Computed values

Q: What does r2SCAN give for the (010) surface plane of NiV5 [Cmmm] (12.0 Å thick film)?
A: The mean distance to the nearest neighbour is 2.452 Å, the distance between the film's outermost nuclei is 9.916 Å and the shortest distance between two atoms is 2.417 Å.

Task: estimate the PBEsol result for substitutional tungsten on the tantalum site (W_Ta) in CuCo3NbTa [Amm2] (sublattice concentration 1/6).
Answer: density of states within about 0.4 eV of the Fermi level 1.324 states/eV per atom

Task: estimate the mBEEF result for Al5GaAs6 [C222].
Answer: computed widest gap near the Fermi level 2.016 eV and computed gap between filled and empty levels 2.016 eV

Q: What does HSE06 give for neutral antisite indium on the aluminum sublattice (In_Al) in AlIn3N3As [Pm] (32-site supercell)?
A: The density of states within about 0.4 eV of the Fermi level is 0.092 states/eV per atom.

Q: What does LDA give for the (100) surface plane of Ga2Mo2Ti [P4/mbm] (13.3 Å thick film)?
A: The work function is 4.57 eV.

Task: estimate the HSE06 result for neutral antisite arsenic on the sulfur sublattice (As_S) (site 2 of 2) in La8As3PS4 [R-3m] (vs. pure elements, 32 atoms/cell) (remark: doubtful: it includes the strain energy of another functional's geometry).
Answer: formation energy 1.04 eV

Q: What does r2SCAN+D3(BJ)-ATM give for the (100) surface plane of PdPtZr6 [I4/mmm] (7.0 Å thick film)?
A: The work function is 3.85 eV.

Q: What does HSE06 give for the (010) surface plane of InCuAg4 [Amm2] (8.8 Å thick film) (remark: doubtful: it includes the strain energy of another functional's geometry)?
A: The surface energy is 0.82 J/m².

Task: estimate the PBEsol result for AlGa5Co6 [Cmmm] (remark: without LO-TO splitting).
Answer: highest zone-center phonon frequency 340 cm⁻¹

Q: What does HSE12 give for HgAuS [C2/m]?
A: The computed band gap is 1.80 eV.

Task: estimate the HSE06 result for the (110) surface plane of monoclinic NbAlO4 (3.6 Å thick film).
Answer: ionization potential 8.39 eV

Task: estimate the HSE03 result for the (100) surface plane of ordered Mg0.2Cd0.8O [I-4] (3.9 Å thick film).
Answer: computed smallest direct gap 1.734 eV

Task: estimate the HSE06 result for neutral antisite titanium on the cobalt sublattice (Ti_Co) in CoTi2 [I4/mcm] (24-site supercell).
Answer: density of states within about 0.4 eV of the Fermi level 0.808 states/eV per atom

Q: What does r2SCAN give for Sn substituting for Bi in Sc4BBi2 [I4/mmm] (1 in 10)?
A: The density of states within about 0.4 eV of the Fermi level is 0.556 states/eV per atom.

Q: What does r2SCAN give for CdGePAs [I2_12_12_1]?
A: The shear modulus (Hill average) is 34.70 GPa, the Young's modulus (Hill average) is 88.81 GPa, the Poisson's ratio (Hill average) is 0.280, the longitudinal speed of sound in a polycrystal is 4.730 km/s, the transverse speed of sound in a polycrystal is 2.615 km/s and the elastic Debye temperature is 301.6 K.

Q: What does r2SCAN give for substitutional arsenic on the silicon site (As_Si) in RuTiSi [Pnma] (sublattice concentration 1/8)?
A: The substitution energy is 0.14 eV.

Q: What does r2SCAN+rVV10 give for the (10-10) surface plane of W6Ta [R-3] (10.3 Å thick film)?
A: The density of states within about 0.2 eV of the Fermi level is 0.637 states/eV per atom.

Q: What does HSE06 give for the (0001) surface plane of GaP [R-3m] (6.4 Å thick film)?
A: The electron affinity is 2.60 eV.
Experiment gives GaP (cubic, F-43m) an electron affinity of 3.8 eV.

Q: What does r2SCAN give for the neutral niobium vacancy (V_Nb) (site 2 of 5) in SnNb14Ta [P4/mmm] (vs. pure elements, 32 atoms/cell)?
A: The formation energy is 2.31 eV.

Q: What does r2SCAN+SOC give for substitutional rhenium on the molybdenum site (Re_Mo) in MoNb7 [I4/mmm] (sublattice concentration 1/4)?
A: The density of states within about 0.4 eV of the Fermi level is 1.196 states/eV per atom.

Q: What does HSE06 give for substitutional antimony on the molybdenum site (Sb_Mo) (site 3 of 4) in Mo7TiN8 [P-6m2] (14.3% Sb substitution)?
A: The density of states within about 0.4 eV of the Fermi level is 0.259 states/eV per atom.

Q: What does PBEsol give for Pt3B2 [R-3c]?
A: The density of states within about 0.2 eV of the Fermi level is 0.137 states/eV per atom, the shear modulus (Hill average) is 90.24 GPa, the Young's modulus (Hill average) is 243.3 GPa, the elastic constant C11 is 401.5 GPa, the elastic constant C12 is 235.8 GPa and the elastic constant C13 is 227.0 GPa.

Task: estimate the r2SCAN+SOC result for substitutional tin on the titanium site (Sn_Ti) in Ti3N [R-3c] (sublattice concentration 1/24).
Answer: density of states within about 0.4 eV of the Fermi level 0.698 states/eV per atom

Task: estimate the PBEsol result for substitutional lead on the germanium site (Pb_Ge) (site 3 of 3) in ordered RhGe0.75Si0.25 [Pm] (sublattice concentration 1/12).
Answer: substitution energy 1.50 eV